[r2SCAN] Cu11As (space group P4/mmm, no. 123): theoretical density = 9.02 g/cc, decomposition energy ΔE_d (compound minus competing phases) = 20 meV per atom, cohesive energy E_c = 3.79 eV atom⁻¹, DOS at E_F = 0.30 per eV per atom
[HSE06] SrLaGaSnO6 (space group P2_1, no. 4): calculated electronic band gap = 4.39 eV
[r2SCAN] Bi3HfTiTa11O36 (space group P1, no. 1), (101) surface: surface energy = 0.89 J/m^2
[HSE06] InTa4Se8 (space group R3m): calculated electronic band gap = 0.74 eV
[r2SCAN] Sc8Ti31RuN40 (space group P4/m, no. 83): V/N = 9.8 A^3/atom
[r2SCAN] CaY4Bi5 (space group I4/m, no. 87): B_0 = 53 GPa
[r2SCAN] Cs6Cu12ScTi2Mo2ReTe8Se12S4 (space group C2, no. 5): magnetic moment per atom = 0.00 μB per atom
[r²SCAN+U] Ca8Ni15O20(PO6)(O2)7 (space group Pm, no. 6): theoretical density = 3.75 g/cc, decomposition energy ΔE_d (compound minus competing phases) = 168 meV per atom, DOS at E_F = 0.10 per eV per atom
[r2SCAN] Co5As2 (space group P6_3cm, no. 185): magnetic moment per atom = 0.78 μB per atom
[r²SCAN+rVV10] MgZrSb (space group P4/nmm, no. 129): elastic shear modulus = 44 GPa, elastic modulus = 110 GPa
[r2SCAN] Ti17Ta3PtAu11C16 (space group P-3m1): V/N = 12.8 A^3/atom
[r2SCAN] RbHfTi2N4 (space group P21/m), (001) surface: surface energy = 0.23 J/m^2
[r²SCANh] schiavinatoite (NbBO4): magnetic moment per atom = 0.00 μB per atom
[vdW-DF-cx] Pb4Al2O7 (space group P-3, no. 147): magnetic moment per atom = 0.00 μB per atom
[r2SCAN] Sc2Hf10Ga4C7Br (space group R-3m): V/N = 15.7 A^3/atom
[r2SCAN] Ac3Si6N11 (space group P4bm, no. 100): V/N = 13.1 A^3/atom